Calculated properties

free-standing (110) slab of tetragonal (P42/nmc) HfO2 with 6 cation layers, Miller indices referred to a 3.6 × 3.6 × 5.2 Å cell, 1 NH3 adsorbed per 26 Å² surface cell on each side / r2SCAN+rVV10 (remark: not checked against measurements; the film left that phase as it relaxed, and what it became depends on the search; the bare film was held to its symmetry) / total-energy change on adsorption per NH3 added to the pristine slab (negative if stabilizing) -2.726 eV
slab model of the orthorhombic Pca21 ZrO2 (011) surface (free-standing, 8 cation layers), c as the polar axis, biaxial strain of -1.5%, OH⁻/H⁺ adsorbed on the positive/negative polar surfaces, 1 each per 37 Å² / PBEsol on r2SCAN+rVV10 geometries (remark: not checked against measurements; rough, as the bare film leaves this phase) / ΔE per surface charge pair added by H2O uptake, vs. the bare slab (negative if favorable) -0.542 eV
slab model of the orthorhombic Pca21 Hf0.5Zr0.5O2 (101) surface (free-standing, 8 cation layers), polar axis c, Hf and Zr in alternate planes, in-plane lattice relaxed, with areas as cut, with 1 × (OH⁻ added on the positive face and H⁺ added on the negative face) per 37 Å² cell / LDA on r2SCAN+rVV10 geometries (remark: not checked against measurements; rough, as the bare film leaves this phase) / ΔE per surface charge pair added by H2O uptake, vs. the bare slab (negative if favorable) -0.449 eV